Simulation summary

rev-vdW-DF2 run on reaction Ru(acac)* → Ru* + acac* on Ru(10-11), acac: acetylacetonate (remark: this method puts whole depositions too far uphill; close to its periodic image, so may depend on the cell's size) finished: ΔrE for separately adsorbed species = -0.29 eV
RPBE//rev-vdW-DF2 run on loss of one O atom from adsorbed MoOF3 to the Mo(321) surface, leaving MoF3* and O* (remark: this method puts whole depositions too far uphill) finished: ΔrE for separately adsorbed species = -0.45 eV
ωB97M-V//r²SCAN+rVV10 run on amorphous SiO2 surface with an OH density of 4.1 nm⁻², reaction [C2H3O2]* + MoOF4 → F* + [C2H3O2]MoOF3 at a full inhibitor layer of acetic acid (bound by AcOH + OH* → C2H3O2* + H2O; 3.4 per nm²), less one molecule per cell,, 1.45 nm² of surface per supercell (remark: not checked against measurements; one patch of a glass that a learned potential made; the slab has a lower form) finished: ΔEr for forming the adsorbed products from the non-interacting reactants = -1.02 eV, reaction energy to the fully separated products, referenced to the separated reactants = -0.19 eV